We ran transition-state theory on optB88-vdW//r2SCAN+rVV10 (no better than guessing on published processes) on the initial uptake of RuO4 after the inhibitor butylphosphonic acid (100 Pa; a layer with a one-molecule gap in each cell wherever it stays) on bare Ru(0001) versus amorphous SiO2 with 4.1 OH per nm² (precursor at 10 Pa) (remark: r2SCAN+rVV10 missed its lab check on sticking probabilities; first steps on ideal surfaces, not a film's selectivity; one patch of a glass that a learned potential made; the slab has a lower form; this approach missed its lab check on selectivity; uptake on Ru(0001) is rough) and found that its log10 of the relative uptake rate on Ru(0001) versus SiO₂ at 150 °C is 7.7 and its log10 of the relative uptake rate on Ru(0001) versus SiO₂ at 250 °C is 6.9.